Computed values

1. (001)-oriented AlW₂ surface (Fmmm), 6.5 Å slab: r2SCAN near-Fermi-level density of states (DOS, window half-width ≈ 0.2 eV) 1.113 states/eV per atom